Computed values

We ran DFT (r2SCAN) on a freestanding NW (wire axis ∥ [001], D = 0.93 nm) of orthorhombic PdSi (space group Pnma) (28 atoms/cell, cell formula Pd14Si14) (remark: not checked against measurements; partly reconstructed from the ideal cut) and found that its per-atom excess energy E_exc vs. bulk (0 K) is 0.627 eV atom⁻¹ and its (E − E_bulk)/A at 0 K (A the nominal surface area) is 1.57 J/m^2. We ran DFT (r2SCAN) on a self-supporting film (orientation (100), thickness 1.47 nm) of orthorhombic Cu3Al (space group Pmmn) (7 atomic planes thick, axes chosen so that a is shorter than b) (remark: not checked against measurements) and found that its per-atom excess energy E_exc vs. bulk (0 K) is 0.153 eV atom⁻¹ and its (E − E_bulk)/A at 0 K (A the nominal surface area) is 1.49 J/m^2. When a freestanding NW (wire axis ∥ [110], D = 0.64 nm) of cubic ScAl (space group Pm-3m) (8 atoms/cell, cell formula Al4Sc4) is calculated with RPBE on rescaled r2SCAN geometries (remark: not checked against measurements), the per-atom excess energy E_exc vs. bulk (0 K) is 1.061 eV atom⁻¹ and the (E − E_bulk)/A at 0 K (A the nominal surface area) is 1.39 J/m^2. When a self-supporting film (orientation (111), thickness 1.39 nm) of tetragonal TiAl (space group P4/mmm) (6 atomic layers thick, indices refer to the four-atom unit cell) is calculated with RPBE on rescaled r2SCAN geometries (remark: not checked against measurements), the per-atom excess energy E_exc vs. bulk (0 K) is 0.227 eV atom⁻¹ and the (E − E_bulk)/A at 0 K (A the nominal surface area) is 1.54 J/m^2. When a free-standing 0.49 nm thick (100) film of PtAl2 (space group Fm-3m) (3 atomic layers, both faces Al-terminated) is calculated with RPBE on rescaled r2SCAN geometries (remark: not checked against measurements), the E − E_bulk per atom (0 K, μ of excess atoms set to that of metallic Al) is 0.561 eV atom⁻¹ and the excess energy normalised by nominal surface area (T = 0 K, extra atoms referred to aluminum metal) is 1.26 J/m^2.